Computed values

surface reaction RhF6_ads → RhF5_ads + F_ads on Rh(111) with 11.9 × 10¹⁴ cm⁻² of preadsorbed Al, slab cell with a surface area of 1.01 nm² / rev-vdW-DF2 (remark: the search may have missed a lower arrangement of the layer; further bonds break past the saddle) / Rh-F separation at the saddle point for the dissociating bond 2.30 Å / magnitude of the imaginary vibrational wavenumber at the saddle point, slab kept rigid 36 cm-1 / Bader charge on the adsorbate in the transition state (net) -2.73 e / ΔZPE‡ (forward) -0.01 eV